Computed values

Q: What does rev-vdW-DF2 give for the band of the Si-O stretch of OH bonded to Si (mixed with the motion of the slab's own bonds; the higher in wavenumber of 2 such; one mode per cell) at the reacting site before the step O-H* + SiCl4 → O-SiCl3* + HCl on a-SiO2 (4.1 OH/nm²) (1.5 nm² cell) (remark: one small patch, and a learned potential made the glass)?
A: The bond length averaged over the stretching bonds is 1.634 Å.

Q: What does rev-vdW-DF2 on r²SCAN+rVV10 geometries give for single Cr atom on freestanding pristine monolayer 1H-MoSe2 (remark: not checked against measurements; assumes that the spin changes freely)?
A: The cross-layer diffusion barrier starting at the landing site is 1.15 eV.

Q: What does r²SCAN-D4/SMD//B3LYP-D4 with 12 explicit outer waters give for the aqueous half-reaction [WO(OH)2(H2O)3]⁺ + e⁻ ⇌ [W(OH)4(H2O)2] (remark: the method's mean absolute error on like measurements is 0.30 V)?
A: The standard-state reduction potential referenced to SHE is -1.15 V.

Q: What does PBE0-D3(BJ) on r²SCAN+rVV10 geometries give for the reaction Hf-O + CH3OH → Hf-OCH3 + H-O of one molecule with one Hf-O bond in non-crystalline HfO2 (lowest found in a search over such bonds) (remark: the same calculation in r2SCAN+rVV10 missed its lab check on reaction energies; a learned potential made the glass; the search is unsure in glasses with a metal; the attacked bond doesn't fully break)?
A: The energy of reaction from the separated gas molecule and glass, negative when energetically favored is -0.39 eV.

Task: estimate the PBEsol ΔSCF on r²SCAN+rVV10 geometries result for a surface Y atom (bonded to 6 O; 1.6 Å below the surface's top heavy atom; one of 13 alike) of hydroxylated bixbyite Y2O3(111) surface with 3.1 bridging OH groups per nm² (remark: its lab check passed, but had no case like this; its calibration, in a metal, may not carry over; less sure for a transition metal in a compound).
Answer: Y 3d5/2 core ionization energy (vacuum-level reference, calibrated using one measured peak) 160.22 eV

Task: estimate the ωB97M-V/SMD//B3LYP-D4 with 12 explicit outer waters result for [MoO2(HPO4)(H2PO4)(OH)(H2O)]2- in aqueous media (octahedral, singlet, ligand bound by 2 phosphoryl O, protonated at phosphoryl O ×3; ligand, in any protonation state: phosphate).
Answer: total IAO charge of the explicit outer hydration shell -0.31 e

Task: estimate the r²SCAN result for diffusion of Ru-site Zn via Ru vacancies in Ru (path: the lowest for long-range travel).
Answer: migration barrier 2.14 eV

Task: estimate the optB88-vdW//r²SCAN+rVV10 result for 3-hexyne adsorbed on bare C54-TiSi2(001) slab (1.57 nm² cell) (remark: not checked against measurements; the adsorbed molecule has a nearly broken bond; the slab has a lower form).
Answer: molecular ΔE_ads (negative for binding) -2.72 eV

Q: What does PBEsol on r²SCAN+rVV10 geometries give for V/N co-substituted anatase TiO2 with 1 V on the Ti sublattice and 1 N on the O sublattice per 8 f.u. (lowest arrangement found, stress-free, space group Cm, the ideal anatase cell's axes a ≤ b) (remark: not checked against measurements)?
A: The ⟨Z*aa⟩ of O is -3.44 e, the mean O BEC along b is -2.91 e, the mean Z*cc(O) is -2.90 e, the ⟨Z*aa⟩ of N is -0.98 e, the mean N BEC along b is -4.93 e and the mean Z*cc(N) is -2.19 e.

Task: estimate the r²SCAN-D4//ωB97X-D3(BJ) result for the gas-phase protolysis Pt(acac)2 + N2H4 → Pt(NH2NH)(acac) + Hacac (Hacac: acetylacetone (enol), acac: acetylacetonate) (remark: the same calculation in ωB97M-V missed its lab check on transition metals' reaction enthalpies).
Answer: ΔH_rxn at 298 K 68.9 kJ/mol

Q: What does HSE give for Zr_C in 4H-SiC (space group #186) (4H polytype, quasi-cubic (k) C site, charge +2, Zr relaxed off the site) (remark: from a small supercell, whose images affect the defect strongly)?
A: The shortest Zr–Si distance among the neighbors of Zr and of its initial site is 2.32 Å, the stretching constant k(Zr–Si) for the nearest Si among atoms neighboring Zr or its starting site is 18.4 eV/Å², the shortest Zr–C distance among the neighbors of Zr and of its initial site is 2.35 Å, the stretching constant k(Zr–C) for the nearest C among atoms neighboring Zr or its starting site is 7.3 eV/Å², the distance r(Zr–Si) to the 2nd nearest of the Si atoms adjacent to Zr or to its site before relaxation is 2.36 Å and the Zr–Si stretching force constant for the 2nd nearest Si atom among the neighbors of Zr and of its initial site is 13.4 eV/Å².

Task: estimate the rev-vdW-DF2 result for the loss of the CH3CH(CH2)CH3 ligand from Al(CH3CH(CH2)CH3)F2* to form AlF2* and CH3CH(CH2)CH3* on the Al-terminated (110) surface of Al3Ta (remark: this method missed its lab check; an earlier saddle may be higher).
Answer: transition-state energy relative to the adsorbed reactant 0.99 eV and energy of the activated complex relative to the reactant in the gas phase -1.27 eV

Q: What does r²SCAN+rVV10 give for the reaction Ge2H6(g) → GeH3* + GeH3* (dissociative adsorption; GeH3 goes to the Ge atom and GeH3 to the Si atom) at the two atoms of one dimer (bare Si and bare Ge) on otherwise H-terminated Si0.75Ge0.25(001)-(2×1), coherently strained to Si (−1.0% strain) (2.36 nm² cell) (remark: not checked against measurements; one random arrangement of the alloy; other bonds change too; the product isn't quite the equation's)?
A: The reaction energy with the separated reactants as the zero of energy, to the product is -1.05 eV.

Q: What does HSE06 on r²SCAN geometries give for an O atom (bonded to 1 In, 2 Ga and 1 Zn; to 2 In and 1 Ga without the defect; 2.57 Å from the defect) at an O vacancy holding one H (charge -1; as H on metal; the missing O was bonded to 2 In and 1 Ga; nearest metals Zn at 1.5 Å, In at 1.9 Å, Zn at 2.1 Å, Zn at 2.6 Å and Ga at 3.0 Å) in a-InGaZnO4 (cooling rate 270 K/ps) (remark: such values missed their lab check; a learned potential made the glass; metals trap two of the electrons, and in HSE06 such forms are almost never as stable as charge +1; includes a lasting rearrangement of the glass)?
A: The ¹⁷O quadrupole coupling C_Q (eQV_zz/h) is -1.87 MHz.

Task: estimate the r²SCAN result for Sn substituting for Pt at the (111) coherent twin boundary in cubic Pt (space group #225) (remark: not checked against measurements).
Answer: E_seg at the site nearest the fault plane, negative for binding -0.053 eV and segregation energy at the lowest-energy site near the fault (negative = bound) -0.062 eV

Q: What does rev-vdW-DF2 give for the reaction Mo(N(CH3)2)2* + H* → Mo(N(CH3)2)* + HN(CH3)2* on Mo(321) (remark: the saddle is only one stage's, and another may be higher; DFT didn't follow the whole path)?
A: The length of the breaking Mo-N bond in the transition state is 2.23 Å, the N···H distance in the TS geometry (bond making) is 1.31 Å, the magnitude of the imaginary vibrational wavenumber at the saddle point, slab kept rigid is 1155 cm^-1, the total net Bader charge of the adsorbed species in the TS geometry is -0.41 e and the zero-point vibrational energy correction to the forward reaction barrier is 0.01 eV.

Task: estimate the PBEsol on r²SCAN+rVV10 geometries result for zirconium substituted for niobium at the 180° domain wall on the (11-20) plane of LiNbO3 (space group R3c) (the Y wall, charge -1, defect at (0, 0, 0) of the non-polar parent's rhombohedral cell, one defect per 82 Å² of wall) (remark: not checked against measurements; uncorrected for its images' field, which can attract the wall).
Answer: activation energy of the single wall step that crosses the defect, taken in the easier direction 0.107 eV, migration barrier for the domain-wall step through the defect, harder direction 0.107 eV, overall energy barrier for the domain wall to pass the defect, easier direction 0.230 eV and highest overall energy barrier for domain-wall motion past the defect in the harder direction 0.232 eV

Task: estimate the r²SCAN+rVV10 result for charge-compensated Gd-doped tetragonal HfO2 (P42/nmc) with Gd on 6.25% of cation sites and vacancies on 1.56% of O sites (clamped to the polar phase's (111) plane at +1% biaxial strain, in its own lowest orientation, one quasi-random Hf30Gd2O63 cell) (remark: the tetragonal cell is distorted, and is tetragonal only on average).
Answer: CN_eff(Gd) 7.7, average bond distance of Gd to its bonded neighbors 2.349 Å, CN_eff(Hf) 6.6, average bond distance of Hf to its bonded neighbors 2.132 Å, CN_eff(O) 3.4 and average bond distance of O to its bonded neighbors 2.143 Å

Task: estimate the r²SCAN-D4//PBE0-D3(BJ) result for the gas-phase reaction CoCp(CO)(NH3) → CoCp(NH3) + CO (remark: this method missed its lab check; a ground state's spin is unsure).
Answer: bond dissociation energy at 298 K (as an enthalpy) 161.5 kJ/mol

Q: What does GGA-PBEsol give for orthorhombic antipolar HfO2 (space group No. 61, Pbca) containing lutetium on 12.5% and niobium on 12.5% of its cation sites (stress-free, one quasi-random Hf24Lu4Nb4O64 cell) (remark: not checked against measurements)?
A: The E − E_Pca2_1 is -14.2 meV per formula unit.

Task: estimate the HSE result for interstitial H in amorphous In-Ga oxide (In:Ga = 2:1) (mean over 4 sites with 2 In + 1 Ga around the hydroxyl's O) (remark: a learned potential made the glass; not checked against measurements).
Answer: lowest single-hop barrier for proton transfer to another O, charge +1 0.76 eV

Task: estimate the r²SCAN result for a single N-for-O substitution in amorphous-phase Ga2O3 (at an O site originally bonded to Ga at 1.82 Å, Ga at 1.91 Å, Ga at 1.95 Å) (remark: a learned potential made the glass; not checked against measurements, and a related check on crystals missed; a single hole may be bound too weakly; one site in one model).
Answer: donor ionization energy (+/0) 1.44 eV, (0/-) thermodynamic transition level below the conduction band edge 0.75 eV, (+/0) thermodynamic transition level above the valence band edge 1.08 eV and acceptor ionization energy (0/-) 1.77 eV

Task: estimate the RPBE//rev-vdW-DF2 result for the reaction AlClI* → AlCl* + I* on Al-terminated γ-TiAl(110).
Answer: transition-state energy relative to the adsorbed reactant 0.22 eV

Task: estimate the r²SCAN-D4/SMD//B3LYP-D4 with no outer waters result for the aqueous complexation reaction [In(H2O)6]³⁺ + C9H6NO⁻ = [In(C9H6NO)(H2O)4]²⁺ + 2 H2O (ligand, in any protonation state: 8-hydroxyquinolinate) (remark: the same calculation in ωB97M-V/SMD missed its lab check; the method's mean absolute error on like measurements is 8.8 log units; a structure keeps a stray imaginary mode).
Answer: decadic logarithm of the complexation constant at 25 °C 23.6